Computed values

Ti-substituted 4H-SiC (P63mc, 6.25% of Si atoms replaced, dopant density 3.0×10²¹ cm⁻³), periodic neutral impurity centers of 3m symmetry, pseudo-cubic site with a first shell of 4 C, pristine r2SCAN lattice vectors, non-SOC calculation by r²SCAN (remark: not checked against measurements; another form is close in energy, and other methods may prefer it) -> number of free carriers per dopant atom in the host bands 0.00
InAs (F-43m) with Ga on 3.12% of the In sites (5.6×10²⁰ cm⁻³), periodic array of neutral dopants, at the undoped r2SCAN+rVV10 lattice, no spin-orbit coupling by TASK on r²SCAN geometries (remark: not checked against measurements) -> number of free carriers per dopant atom in the host bands 0.00
In-site-doped InP (F-43m) with 3.1×10²⁰ Ga atoms per cm³ (1.56% of that sublattice), without spin-orbit coupling, r2SCAN+rVV10 cell size and shape kept as before doping, periodically spaced neutral dopants by r²SCAN (remark: not checked against measurements) -> number of free carriers per dopant atom in the host bands 0.00
AlAs (F-43m) with Ge on 1.56% of the Al sites (3.4×10²⁰ cm⁻³), periodic array of neutral dopants, at the undoped r2SCAN lattice, no spin-orbit coupling by r²SCAN (remark: not checked against measurements; one dopant per cell can't show mixed charge states) -> number of free carriers per dopant atom in the host bands 0.00
β-Ga2O3 (C2/m) with substitutional Bi_Ga at a concentration of 1.6×10²¹ cm⁻³ (4.17% of Ga sites), charge-neutral periodic doping, site bonded to 6 oxygen atoms, cell fixed to the undoped r2SCAN lattice, dopant site symmetry m, no spin-orbit interaction by LAK on r²SCAN geometries (remark: not checked against measurements; one dopant per cell can't show mixed charge states) -> number of free carriers per dopant atom in the host bands 0.00
anatase TiO2 (I41/amd) with Ce/(Ce+Ti) = 1.56% (4.6×10²⁰ cm⁻³), neutral dopants in a periodic supercell, undoped r2SCAN lattice parameters, without SOC by TASK on r²SCAN geometries (remark: not checked against measurements) -> number of free carriers per dopant atom in the host bands 0.00
2H-MoTe2 (space group P63/mmc) with O replacing 1% of the Te atoms (2.6×10²⁰ cm⁻³), neutral dopants periodically arranged in the layered bulk, cell fixed to the undoped r2SCAN+rVV10 one, spin-orbit interaction omitted by LAK on r²SCAN+rVV10 geometries (remark: not checked against measurements) -> number of free carriers per dopant atom in the host bands 0.00
GaN (P63mc) with B on 2.78% of the Ga sites (1.2×10²¹ cm⁻³), periodic array of neutral dopants, at the undoped r2SCAN lattice, no spin-orbit coupling by HSE06 on r²SCAN geometries (remark: not checked against measurements) -> number of free carriers per dopant atom in the host bands 0.00, calculated undoped host band gap 3.199 eV, calculated E_g between filled and empty bands (doped supercell, sampled k-points) 3.138 eV
2H-WSe2 (space group P63/mmc) with Os replacing 4.17% of the W atoms (6.7×10²⁰ cm⁻³), bulk layered, fixed cell of the undoped crystal (r2SCAN+rVV10), periodic neutral dopants, C2v site, SOC excluded by LAK on r²SCAN+rVV10 geometries (remark: not checked against measurements; one dopant per cell can't show mixed charge states) -> number of free carriers per dopant atom in the host bands 0.00
GaAlAs2 in the P-4m2 structure with 6.25% substitution of Ga by C (6.8×10²⁰ cm⁻³), periodically doped ordered alloy, neutral impurities, r2SCAN cell parameters from before doping, excluding SOC by r²SCAN (remark: not checked against measurements; one dopant per cell can't show mixed charge states) -> number of free carriers per dopant atom in the host bands 0.00
Si3Ge in the P-4m2 structure with 6.25% substitution of Ge by V (7.5×10²⁰ cm⁻³), periodically doped ordered alloy, neutral impurities, r2SCAN cell parameters from before doping, excluding SOC by r²SCAN (remark: not checked against measurements; one dopant per cell can't show mixed charge states) -> number of free carriers per dopant atom in the host bands 0.00
Ga-site-doped GaP (F-43m) with 7.7×10²⁰ Al atoms per cm³ (3.12% of that sublattice), neutral dopants in a periodic supercell, undoped r2SCAN lattice parameters, without SOC by HSE06 on r²SCAN geometries (remark: not checked against measurements) -> number of free carriers per dopant atom in the host bands 0.00, calculated undoped host band gap 2.262 eV, calculated E_g between filled and empty bands (doped supercell, sampled k-points) 2.265 eV